Simulation summary

mBJ predicts that Al3InN4 in Cm (uniaxial [010] strain of +0.75%) has an electron effective mass of 0.30 m_e. optB88-vdW predicts that FeSe in P4/nmm (+3% [110] uniaxial strain, lateral dimensions fixed) (remark: doubtful) has a minimum optical phonon frequency ω_min at the Γ point (imaginary modes negative) of 139.2 cm⁻¹. r2SCAN meta-GGA gives fluorite-type CoSi2 in Fm-3m (+3% [110] uniaxial strain, lateral dimensions fixed) a DOS within ~0.2 eV of EF of 0.325 states/eV per atom and a ⟨vF⟩ of 7.716 10⁵ m/s. GGA-PBE gives GaAlO3 in Cm (+4.5% [100] uniaxial strain, lateral dimensions fixed) an electron effective mass of 0.29 m_e.